elementary step SiH₃OC(CH₃)(CHC(CH₃)(O))(ads) → acac(ads) + SiH₃(ads) on the Ru(101̄5) surface, acac: acetylacetonate
functional: RPBE//rev-vdW-DF2
remark: it probably has a faster way to split; only an estimate, as no saddle converged; a reactant or product has no intact minimum
energy of the transition state relative to the gas-phase reactant: 0.10 eV

BH₃* → BH₂* + H* on Mo(110) precovered with 2.9 (CH₃)₃CN/nm², 1.75 nm² cell
functional: r²SCAN+rVV10//rev-vdW-DF2
remark: the same calculation in rev-vdW-DF2 missed its lab check on clean surfaces' barriers; the barrier may be too high, as the path starts above the reactants' lowest state; any barrier to entering the layer is left out
energy of the transition state relative to the gas-phase reactant: -2.66 eV

the reaction BH2OC(CF3)(CHC(CF3)(O))* → hfac* + BH2* on Rh(111), hfac: hexafluoroacetylacetonate
functional: RPBE//rev-vdW-DF2
remark: the barrier may be far too high, as the path may not begin at the reactant's lowest pose
energy of the transition state relative to the gas-phase reactant: 0.63 eV